[PBEsol] GaAlSe3 in R32: formation enthalpy = -0.61 eV atom⁻¹
[SCAN+rVV10] cinnabar (HgS) in P3221: formation enthalpy = -0.23 eV atom⁻¹; vs experimental value: formation enthalpy = -58.6 kJ/mol, or -0.304 eV/atom (red, 298 K)
[rVV10] CeHI2 in P63/mmc: formation enthalpy = -1.46 eV atom⁻¹
[vdW-DF3-opt1] Ti2CuAl3 in Cmmm: formation enthalpy = -0.40 eV atom⁻¹
[SCAN] BaAg2SiS4 in I222 (remark: doubtful: it includes the strain energy of another functional's geometry): formation enthalpy = -1.08 eV atom⁻¹
[LDA] YZrCu2Sn2 in P-6m2: formation enthalpy = -0.54 eV atom⁻¹
[PBEsol] GaAl2B2As5 in R3m: formation enthalpy = -0.05 eV atom⁻¹
[r2SCAN] CGe7 in P3m1: formation enthalpy = 0.34 eV atom⁻¹
[PBEsol] ordered Ba0.2Ca0.8Te in C2/m: formation enthalpy = -1.67 eV atom⁻¹
[PET-MAD-S 1.6 (machine-learned potential)] TiV2Si2 in P4/mbm: formation enthalpy = -0.63 eV atom⁻¹
[r2SCAN] EuZn2GaSi in I4mm: formation enthalpy = -0.47 eV atom⁻¹
[HSE06] MoRuNi2 in Pmm2 (remark: doubtful: it includes the strain energy of another functional's geometry): formation enthalpy = 0.13 eV atom⁻¹
[LDA] V2CSb in P63/mmc (remark: doubtful: it includes the strain energy of another functional's geometry): formation enthalpy = -0.36 eV atom⁻¹
[r2SCAN+rVV10] ZrRuCl6 in P31m: formation enthalpy = -1.61 eV atom⁻¹
[vdW-DF2] V2TiWS8 in Pmm2: formation enthalpy = -1.01 eV atom⁻¹
[WC] ZnAgGaTe3 in Cm (remark: doubtful: it includes the strain energy of another functional's geometry): formation enthalpy = -0.27 eV atom⁻¹
[PET-OMat-S (machine-learned potential)] WCu5 in C2/m: formation enthalpy = 0.35 eV atom⁻¹
[SevenNet-l3i5 (machine-learned potential)] AuAgIn4 in P4/mmm: formation enthalpy = -0.14 eV atom⁻¹
[r2SCAN] Ga2AlAs3 in P31m: formation enthalpy = -0.50 eV atom⁻¹
[optB88-vdW] La2S2Te in Immm: formation enthalpy = -2.10 eV atom⁻¹
[optB86b-vdW] gamma-H2CdO2: formation enthalpy = -1.12 eV atom⁻¹; vs experimental value: H2CdO2 (hexagonal, P-3m1): formation enthalpy = -561 kJ/mol (298 K)
[r2SCAN] Pd2PtAl in P4/mmm: formation enthalpy = -0.59 eV atom⁻¹
[HSE06] Ba4AsCl5 in Immm (remark: doubtful: it includes the strain energy of another functional's geometry): formation enthalpy = -2.41 eV atom⁻¹
[PBEsol] Li2IrIn in F-43m: formation enthalpy = -0.25 eV atom⁻¹